Calculated properties

compound; space group; system; functional; remark; result
Sr5Sb4O15; P-3m1, trigonal; -; MACE-MPA-0 (machine-learned potential); -; "shear modulus (Hill average) 27.36 GPa; Young's modulus (Hill average) 75.43 GPa; elastic constant C11 202.7 GPa; elastic constant C12 76.03 GPa; elastic constant C13 54.89 GPa; elastic constant C33 163.1 GPa"
Ga2AlAsSe3; Cm; (010) surface, 5.8 Å film; DFT (LDA); doubtful: the cell's symmetry or starting geometry may have kept it from a lower structure; ionization potential 4.9 eV